[PET-MAD-S 1.6 (machine-learned potential)] TaVPd2Si4 in P4/mmm: min. optical phonon freq. at Γ (imag. as negative) = 70.78 cm⁻¹